Ta5AuS (F-43m) by PBE → heat of formation -0.32 eV per atom
lithium digermanate (Li2Ge2O5) (Ccc2, #37) by LDA → D_calc 3.638 g cm⁻³, average nearest-neighbour interatomic distance 1.763 Å, a-axis length 5.874 Å, b 15.18 Å, unit cell dimension c 4.896 Å, average distance from Ge to its 4 nearest neighbors 1.749 Å